Simulation summary

Crystal & Symmetry & Case & Functional & Substitution energy [eV] \\
\hline
BaP3 & C2/m & Sn substituting for P (3-fold site), 1 in 24 & r²SCAN & 1.2 \\